Relaxed structures from a DFT study of Re at the (11-21)[1-100] symmetric tilt grain boundary in hcp Ru

They can include metastable forms and reference structures, such as a clean host or a free molecule. Learned potentials proposed many of the starting structures, and made any amorphous part.

A periodic cell (ReRu159), relaxed in r2SCAN with the first 28 atoms held:
160
Lattice="9.3673 0 0 -4.6836 8.9433 0 0 0 25.8807" pbc="T T T"
Ru 2.342 2.517 0
Ru 7.025 2.517 0
Ru 0 6.989 0
Ru 4.684 6.989 0
Ru 1.033 0.376 0.723
Ru 5.717 0.376 0.723
Ru -1.309 4.848 0.723
Ru 3.375 4.848 0.723
Ru 0.158 2.822 1.337
Ru 4.842 2.822 1.337
Ru -2.184 7.294 1.337
Ru 2.5 7.294 1.337
Ru 3.35 0.806 1.944
Ru 8.034 0.806 1.944
Ru 1.008 5.278 1.944
Ru 5.692 5.278 1.944
Ru 1.333 0.806 23.937
Ru 6.017 0.806 23.937
Ru -1.008 5.278 23.937
Ru 3.675 5.278 23.937
Ru -0.158 2.822 24.543
Ru 4.526 2.822 24.543
Ru -2.5 7.294 24.543
Ru 2.184 7.294 24.543
Ru 3.65 0.376 25.157
Ru 8.334 0.376 25.157
Ru 1.309 4.848 25.157
Ru 5.992 4.848 25.157
Ru 2.497 3.227 2.606
Ru 7.18 3.227 2.606
Ru 0.155 7.698 2.606
Ru 4.838 7.698 2.605
Ru 0.971 1.199 3.248
Ru 5.655 1.199 3.247
Ru -1.371 5.671 3.248
Ru 3.313 5.671 3.248
Ru 0.188 3.653 3.885
Ru 4.872 3.653 3.885
Ru -2.153 8.125 3.885
Ru 2.531 8.125 3.885
Ru 3.309 1.622 4.538
Ru 7.993 1.622 4.538
Ru 0.967 6.093 4.538
Ru 5.65 6.093 4.538
Ru 2.527 4.064 5.188
Ru 7.21 4.064 5.189
Ru 0.185 8.535 5.187
Ru 4.869 8.536 5.191
Ru 0.971 2.033 5.831
Ru 5.653 2.032 5.832
Ru -1.372 6.503 5.833
Ru 3.312 6.503 5.833
Ru 0.181 4.47 6.468
Ru 4.866 4.47 6.469
Ru -2.16 8.942 6.467
Ru 2.523 8.942 6.468
Ru 3.312 2.436 7.107
Ru 7.996 2.434 7.107
Ru 0.97 6.907 7.104
Ru 5.655 6.905 7.105
Ru 0.188 0.402 7.745
Ru 4.871 0.403 7.748
Ru -2.155 4.875 7.752
Ru 2.529 4.877 7.75
Ru 0.967 2.848 8.4
Ru 5.652 2.846 8.399
Ru -1.373 7.319 8.4
Ru 3.309 7.319 8.4
Ru 2.532 0.817 9.056
Ru 7.214 0.816 9.054
Ru 0.188 5.289 9.051
Ru 4.873 5.287 9.052
Ru -1.37 3.266 9.695
Ru 3.313 3.271 9.691
Ru -3.711 7.739 9.692
Ru 0.974 7.737 9.69
Ru 0.16 1.239 10.329
Ru 4.841 1.24 10.324
Ru -2.183 5.719 10.326
Ru 2.501 5.717 10.332
Ru 1.006 3.653 10.996
Ru 5.696 3.661 10.995
Ru -1.332 8.131 10.997
Ru 3.353 8.132 10.994
Ru 7.194 1.634 11.614
Ru 2.514 1.651 11.592
Ru 0.16 6.114 11.602
Ru 4.842 6.119 11.604
Ru -1.317 4.102 12.213
Ru 3.38 4.095 12.221
Ru -3.641 8.575 12.22
Ru 1.029 8.561 12.217
Re -0.001 1.97 12.939
Ru 4.685 1.953 12.938
Ru -2.348 6.429 12.946
Ru 2.348 6.429 12.931
Ru 1.31 4.105 13.667
Ru 5.981 4.098 13.659
Ru -1.035 8.564 13.662
Ru 3.634 8.578 13.659
Ru 2.167 1.637 14.267
Ru 6.848 1.654 14.291
Ru -0.167 6.117 14.28
Ru 4.519 6.122 14.279
Ru -1.009 3.657 14.885
Ru 3.668 3.664 14.886
Ru -3.357 8.135 14.886
Ru 1.329 8.134 14.883
Ru -2.503 5.719 15.548
Ru -0.161 1.241 15.551
Ru 4.525 1.242 15.556
Ru 2.18 5.721 15.553
Ru 1.367 3.269 16.186
Ru 6.051 3.274 16.191
Ru -0.976 7.741 16.191
Ru 3.708 7.743 16.19
Ru 2.15 0.817 16.826
Ru 6.831 0.818 16.823
Ru -0.192 5.29 16.829
Ru 4.491 5.288 16.828
Ru -0.97 2.85 17.48
Ru 3.712 2.847 17.481
Ru -3.313 7.321 17.481
Ru 1.37 7.321 17.48
Ru -0.189 0.403 18.136
Ru 4.494 0.405 18.132
Ru -2.53 4.879 18.13
Ru 2.153 4.877 18.129
Ru 1.369 2.437 18.774
Ru 6.053 2.439 18.774
Ru -0.973 6.91 18.776
Ru 3.71 6.908 18.776
Ru -0.184 4.47 19.412
Ru 4.499 4.47 19.411
Ru -2.525 8.942 19.412
Ru 2.158 8.942 19.413
Ru -0.974 2.035 20.049
Ru 3.711 2.034 20.048
Ru -3.315 6.506 20.047
Ru 1.369 6.506 20.047
Ru 2.154 4.065 20.692
Ru 6.838 4.065 20.692
Ru -0.187 8.537 20.694
Ru 4.496 8.538 20.69
Ru 1.373 1.624 21.342
Ru 6.057 1.623 21.342
Ru -0.968 6.095 21.342
Ru 3.715 6.095 21.342
Ru -0.19 3.653 21.994
Ru 4.493 3.653 21.995
Ru -2.532 8.125 21.994
Ru 2.151 8.125 21.994
Ru 3.711 1.2 22.633
Ru 8.395 1.2 22.633
Ru 1.369 5.672 22.633
Ru 6.053 5.672 22.633
Ru 2.184 3.226 23.274
Ru 6.868 3.227 23.274
Ru -0.158 7.698 23.274
Ru 4.526 7.697 23.275
